Simulation summary

| Formula | Space group | System | Method | Remark | Surface energy [J/m2] | lab value |
|---|---|---|---|---|---|---|
| Mg₂ZnO₃(010) surface | #71 | 4.3 Å film | PBEsol+D3(BJ) | doubtful: it includes the strain energy of another functional's geometry | 1.6 | - |
| KCrS₂ (potassium chromium disulfide) | #166 | (112̄0) face, 7.2 Å film | MACE-MPA-0 (machine-learned potential) | - | 0.5 | - |
| GeSiCSn(112̄0) surface | #156 | 5.6 Å film | DFT-PBEsol | - | 1.1 | - |
| LiAsSe₂(110) surface | #12 | 16.2 Å film | PET-OMAD-S (machine-learned potential) | - | 0.2 | - |
| AgCuAl₂(110) surface | #47 | 8.2 Å film | DFT (LDA) | doubtful: it includes the strain energy of another functional's geometry | 1.3 | - |
| Sn₂STe(112̄0) surface | #166 | 6.4 Å film | PET-OMat-S (machine-learned potential) | - | 0.4 | - |
| CdSnPAs(112̄0) surface | #160 | 4.2 Å film | optB88-vdW | - | 0.5 | - |
| AlBN2 | P3m1 | (11-20) surface, 4.3 Å film | r2SCAN+rVV10 | doubtful: it includes the strain energy of another functional's geometry | 1.8 | - |
| ZnSiN₂ (zinc silicon nitride) | #156 | (112̄0) face, 6.2 Å film | DFT (LDA) | doubtful: it includes the strain energy of another functional's geometry | 1.4 | - |
| Fe₃Co₂Ni(110) surface | #123 | 4.1 Å film | DFT-PBE | - | 2.0 | - |
| Ni₂Cu₃Al₅(010) surface | #8 | 8.0 Å film | DFT-r2SCAN | - | 1.7 | - |
| TiMoN(100) surface | #119 | 6.4 Å film | DFT-r2SCAN | doubtful: it includes the strain energy of another functional's geometry | 2.0 | - |
| Cd2ZnS2Se | I-4m2 | (100) surface, 4.1 Å film | PBE+D3 | doubtful: it includes the strain energy of another functional's geometry | 0.5 | - |
| HfSnO4 | Cmmm | (010) surface, 13.8 Å film | DFT-PBEsol | doubtful: it includes the strain energy of another functional's geometry | 1.2 | - |
| Cd2NF | R-3m | (11-20) surface, 3.5 Å film | DFT (LDA) | - | 1.3 | - |
| CdZnTe₂(112̄0) surface | #156 | 6.6 Å film | DFT-PBE | doubtful: it includes the strain energy of another functional's geometry | 0.2 | - |
| Cd₃Hg₂Te₅(100) surface | #119 | 9.2 Å film | PET-MAD-S 1.6 (machine-learned potential) | - | 0.2 | - |
| Fe₂CoPd(110) surface | #123 | 5.8 Å film | DFT-PBE | - | 2.0 | - |
| GaAlN₂(112̄0) surface | #156 | 4.7 Å film | MACE-MPA-0+D3(BJ) (machine-learned potential) | - | 2.3 | - |
| monoclinic zirconium dioxide(001) surface | - | 7.8 Å film | DFT-PBEsol | - | 1.4 | ZrO2 (monoclinic, P21/c): mean surface energy 2.9 J/m² (surface enthalpy, hydrated surface, averaged over facets, calorimetry on nanoparticles) |
| CdHgSTe(112̄0) surface | #160 | 4.5 Å film | DFT-r2SCAN | - | 0.2 | - |
| ThOs₂Si₂(100) surface | #139 | 8.4 Å film | rVV10 | doubtful: it includes the strain energy of another functional's geometry | 2.3 | - |
| Pb₃SnSeTe₃(110) surface | #123 | 6.4 Å film | SevenNet-0 (machine-learned potential) | - | 0.1 | - |
| full-Heusler MnNi₂Sn(110) surface | - | 6.3 Å film | PET-OMat-S (machine-learned potential) | - | 1.3 | - |